First-principles data

| compound | system | theory | remark | result |
|---|---|---|---|---|
| 2H-stacked MoSe2 (P63/mmc) in which rhenium substitutes for 2% of the molybdenum atoms (impurity density 3.2×10²⁰ cm⁻³) | bulk layered crystal, periodic array of neutral dopants, at the undoped r2SCAN+rVV10 lattice, no spin-orbit coupling | LAK on r2SCAN+rVV10 geometries | the same calculation in HSE06 missed its lab check | calculated change in the band gap (undoped host with as many electrons in jellium) 0.000 eV |
| heavily doped Si (Fd-3m) with B substituting for 0.781% of the host atoms (3.9×10²⁰ cm⁻³) | periodic array of neutral dopants, at the undoped r2SCAN lattice, no spin-orbit coupling | LAK on r2SCAN geometries | the same calculation in HSE06 missed its lab check | calculated change in the band gap (undoped host with as many holes in jellium) 0.008 eV; optical effective mass (undoped host with as many holes in jellium) 0.361 m_e; unscreened plasma energy (undoped host with as many holes in jellium) 1.22 eV |